HSE06 ΔSCF on r2SCAN geometries predicts that an O atom (neighbours Ga at 1.85 Å (which has 4 O), Zn at 1.87 Å (3 O), Ga at 2.13 Å (5 O), In at 2.28 Å (6 O)) in InGaZnO4 in a low-density amorphous state at 5.53 g/cm³ (defect-free, melt-quenched sample 3) (remark: not checked against measurements; a learned potential made the glass) has an E_B(O 1s) − ⟨E_B(O 1s, defect-free film)⟩ of 0.27 eV.
HSE06 ΔSCF on r2SCAN+rVV10 geometries predicts that an O atom (in C4H11O2Si; bonded to C and Si) of the adsorbed product of the step O-Si(nPr)(OMe)2* + H2O → O-Si(nPr)(OH)(OMe)* + MeOH (earlier: Si(nPr)(OMe)3 binds at O-H and loses OMe as MeOH) on OH-terminated amorphous SiO2 (4.1 OH nm⁻²) (surface coverage 0.69 nm⁻²) (remark: not checked against measurements; one small patch, and a learned potential made the glass; the surface is metastable, as it has a lower form; the product may have lower forms) has a core-level O 1s binding-energy shift (relative to O bonded to C and Si in gaseous Si(nPr)(OMe)3) of -0.02 eV.